{"compound": "EuPbS2 (europium lead sulfide)", "space_group": "R-3m", "method": "PBE", "a-axis length [Å]": 4.213, "c [Å]": 20.67, "theoretical density [g/cm3]": 6.636, "average nearest-neighbor distance [Å]": 2.957, "shortest Eu–neighbor distance in the first coordination shell [Å]": 2.932, "largest Eu–ligand distance in the first coordination shell [Å]": 2.932}